DFT results

Formula & Space group & Case & Theory & Result \\
\hline
CdHg2Zn2S5 & R3m & - & PBEsol & bulk modulus 65 GPa \\
SnPb$_4$S$_2$Se$_3$ & R$\bar{3}$m & +2% biaxial strain in the (0001) plane, other dimensions held & PBEsol & energy relative to the unstrained cell 7.821 meV/atom; mean in-plane stress, positive in tension 2.291 GPa \\